| Formula | System | Theory | Remark | Monolayer thickness (from the uncoated surface's top atom to the molecules', not counting H) [Å] |
|---|---|---|---|---|
| bare Cu(110) surface | ordered monolayer of the carboxylic acid C13H26O2 (R-COOH → RCOO* + ½ H2, R = dodecyl), 5.58 molecules/nm², 1 per cell | rev-vdW-DF2 | this kind of calculation missed its lab check | 16.6 |
| bare (110) surface of NiAl | ordered monolayer of the phosphonic acid C7H9O3P (R-PO(OH)2 → RPO3H* + ½ H2, R = benzyl), 4.33 molecules/nm², 2 per cell | rev-vdW-DF2 | this kind of calculation missed its lab check | 7.9 |